an O vacancy with added 2 F near the interface of amorphous Al2O3 on amorphous SiO2 (1.7 Å into the amorphous SiO2 from interface 1) was studied in r²SCAN (remark: one site in one model; includes a wider rearrangement of the stack; the same calculation in HSE06 missed its lab check), where its transition level above valence band of amorphous Al2O3 (+1/0) equals 0.12 eV. Within HSE, the As_Al defect near the Al2O3/In0.5Ga0.5As(001) interface with cation termination (1.5 Å into the amorphous Al2O3 from interface 1, the upper cation-terminated (001) face of In0.5Ga0.5As against Al2O3, at a site bonded to 4 O) (remark: one site in one model; one charge is only metastable; includes a wider rearrangement of the stack; not converged with the cell's size; this method missed its lab check) is found to have a transition level above valence band of amorphous Al2O3 (-1/-2) of 3.83 eV and a transition level below conduction band of amorphous Al2O3 (-1/-2) of 1.61 eV.